Simulation summary

DFT (r2SCAN) gives an O atom (bonded to 2 In, 1 Ga and 1 Zn; 3.53 Å from the defect) at an O vacancy holding one H (charge -1; as H on metal; the missing O was bonded to 3 In and 1 Ga; nearest metals In at 2.0 Å, Ga at 2.1 Å, In at 2.2 Å, In at 2.2 Å and Zn at 3.3 Å) in amorphous In-Ga-Zn oxide (In:Ga:Zn = 3:1:2) (remark: such values missed their lab check; a learned potential made the glass; it may ionize in a larger cell; metals trap two of the electrons, and in HSE06 such forms are almost never as stable as charge +1) a NQCC C_Q for ¹⁷O of -1.19 MHz and an asymmetry parameter η of the electric field gradient tensor of 0.88.

HSE06 on r2SCAN geometries gives an In atom (with a share of the trapped electrons; neighbours O at 2.12, 2.14, 2.14 and 2.25 Å; nearest metal In at 3.18 Å; 2.01 Å from the defect) at an O vacancy (charge 0; the missing O was bonded to 3 In; nearest metals In at 1.9 Å, In at 2.0 Å, In at 2.6 Å, Ga at 2.7 Å and Ga at 3.2 Å) in non-crystalline In–Ga–Zn oxide with [In]:[Ga]:[Zn] = 2:1:3 (remark: such values missed their lab check, which had only other elements; a learned potential made the glass; the sign means little, as η is near 1) a ¹¹⁵In NQCC (C_Q) of 82 MHz and an asymmetry parameter η of the electric field gradient tensor of 0.82.

PBEsol on r2SCAN+rVV10 geometries predicts that a freestanding Hf0.5Zr0.5O2 membrane with (101) faces and 6 cation layers, derived from the tetragonal P42/nmc polymorph (Miller indices w.r.t. a = 3.6, b = 3.6, c = 5.2 Å, alternating Hf/Zr planes, clean, 1 V_O and 2 Dy_Hf per 45 Å², subsurface dopants (cation layer 2)) (remark: not checked against measurements) has a solution energy per Dy, taking up bixbyite Dy2O3 and giving off monoclinic HfO2 of -0.731 eV per Dy and a change in E_vac(dopant side) − E_vac(far side) due to doping of -1.01 eV.

LAK on r2SCAN geometries predicts that an O atom (bonded to 4 In; 3.84 Å from the defect) at interstitial H (charge -1; as H on metal; nearest metals In at 1.8 Å, In at 1.9 Å, In at 2.1 Å, Zn at 3.1 Å and In at 3.4 Å) in amorphous In-Zn-O with In:Zn = 5:1 (remark: such values missed their lab check; a learned potential made the glass; the structure isn't a minimum in HSE06; usually not the lowest form at this charge) has a NQCC C_Q for ¹⁷O of 3.17 MHz.

r2SCAN+rVV10 on r2SCAN geometries predicts that one impact of a neutral 50 eV Xe atom on clean Si(100) surface with the p(2×2) buckled-dimer reconstruction (normal incidence, impact parameter 1.79 Å to a topmost Si and 0.84 Å to a second Si 1.4 Å below the top, T = 0 K, at maximum force on the projectile) (remark: not checked against measurements; one trajectory, not a mean) has a system potential energy measured from that of the unperturbed target and the free projectile of 10.70 eV.

DFT (r2SCAN) gives Ni_Al at the Σ3 (112)[1-10] STGB in CsCl-type RhAl (replacing Al at the most compressed boundary site, coverage of one solute atom per 0.87 nm²) (remark: not checked against measurements) an energy of the segregated solute minus that of the solute on a substitutional site in bulk RhAl of 0.19 eV.

r2SCAN ΔSCF on r2SCAN+rVV10 geometries predicts that a Hf atom (in Cl2Hf; bonded to 2 Cl, and to 4 O of the surface) of the adsorbed product of the step O-H* + O-HfCl3* → (O)2HfCl2* + HCl (earlier: HfCl4 binds at O-H and loses Cl as HCl) on amorphous HfO2 bearing 6.7 OH groups per square nanometer (θ = 0.84 nm⁻²) (remark: not checked against measurements; one small patch, and a learned potential made the glass; the product may have lower forms; less sure for a transition metal in a compound) has a hafnium 4f7/2 core-electron binding energy shift (ΔCEBE) from Hf bonded to 4 Cl in gaseous HfCl4 of -3.25 eV, an initial-state Hf 4f7/2 chemical shift referenced to Hf bonded to 4 Cl atoms in the free HfCl4 molecule of -2.22 eV and a Hf 4f7/2 BE shift due to final-state effects, referenced to Hf with 4 bonded Cl neighbors in HfCl4 vapor of -1.03 eV.

ωB97M-V//ωB97X-D3(BJ) gives the gas-phase protolysis MoH2(EtCp)2 + HCOOH → MoH(EtCp)2(HCOO) + H2 (remark: this method missed its lab check on activation energies) an enthalpy of the singlet transition state relative to the separated reactants at 298 K of 131.8 kJ mol⁻¹.

DFT (r2SCAN) predicts that a Zn atom (bonded to 4 O; 3.41 Å from the defect) at an O vacancy (charge 0; the missing O was bonded to 1 In and 3 Zn; nearest metals Zn at 1.6 Å, Zn at 2.1 Å, Zn at 2.3 Å, In at 2.6 Å and Zn at 3.3 Å) in amorphous In-Zn-O with In:Zn = 1:5 (remark: such values missed their lab check; a learned potential made the glass) has a zinc-67 quadrupolar coupling C_Q of 12.8 MHz and an asymmetry parameter η of the electric field gradient tensor of 0.49.

r2SCAN with half a core hole gives an O atom (neighbours Ga at 1.82 Å (which has 4 O), Ga at 1.98 Å (5 O), In at 2.22 Å (5 O)) in non-crystalline In–Ga–Zn oxide with [In]:[Ga]:[Zn] = 1:4:1 (undefected host, quenched structure no. 7, broadening width 1 eV, energies corrected to reproduce the experimental peak in ZnO) (remark: not checked against measurements; a learned potential made the glass) an O K-edge XANES peak height (absolute cross section, peak 1 of 3) of 1.06 Mb, a X-ray absorption cross-section σ at the 2nd of 3 O K-edge peaks of 0.89 Mb and a σ_peak (O K-edge XAS, peak 3 of 3) of 0.57 Mb.

DFT-PBEsol gives zinc blende AlN co-doped with 4.17% Ga and 4.17% Y on the cation sites (zero pressure, one Al44Ga2Y2N48 SQS) (remark: the same calculation in HSE06 missed its lab check) a theoretical VBM–CBM gap (counting any defect levels) of 3.0 eV.

HSE06-D3(BJ)//r2SCAN+rVV10 gives the etch reaction GaF3(s) + 3 HBr(g) → GaBr3(g) + 3 HF(g) of bulk GaF3 (R-3c) (remark: only r2SCAN+rVV10 has a lab check's verdict) an energy of the overall reaction per atom removed of 0.72 eV.

ωB97X-D3(BJ) gives the protonolysis reaction AlCl2F(g) + HF(g) → AlClF2(g) + HCl(g) an internuclear separation of the reacting Al–Cl bond in the first reactant of 2.06 angstrom, a Mayer bond order of the first reactant's reacting aluminum–chlorine bond of 1.27, an Al Hirshfeld charge (first reactant) of 0.64 e, a length of the reacting H–F bond in the second reactant of 0.93 angstrom and a Mayer bond order of the reacting H-F bond in the second reactant of 0.97.

r2SCAN on HSE06 geometries gives a V_N-Cd_Ga pair in α-gallium(III) nitride (charge +1, spin 1/2, about Cs symmetry, nucleus: Ga with 4 N at 1.89 to 1.96 Å, 3.18 Å from the atom with the most spin) (remark: this charge is never the stable one; rough, as it's sensitive to the k-mesh; the isotropic part lacks core polarization; in a test radical the isotropic part was over 25% off the all-electron value) a gallium-69 contact hyperfine constant of 19.2 MHz and an axial hyperfine coupling constant b of ⁶⁹Ga (with A∥ = a + 2b) of 0.83 MHz.

rev-vdW-DF2 predicts that the band of the Ir-Si stretch of Si bonded to three C and Ir (mixed with the skeletal bend at Si bonded to three C and Ir; one mode per cell) at the reacting site before the step SiMe3* → SiMe2* + Me* (earlier: SiMe3(NMe2) dissociates at its bond to NMe2) on clean Ir(111) surface (computational cell 1.0 nm² in area) (remark: not checked against measurements) has an integrated IR absorption intensity per cell, polarised along the surface normal of 6.7 km/mol.

hybrid DFT (HSE06) predicts that a H_i-B_Al pair in 2H-aluminum nitride (total magnetization (μB): 1 for q = 0, 0 for q = -1, metastable minimum for q = 0) (remark: one charge is never the lowest (negative U); such values missed their lab check) has an emission FWHM at 0 K for electron capture in charge state 0 of 0.59 eV and a full width at half maximum of the emission band at 0 K for hole capture at charge -1 of 0.57 eV.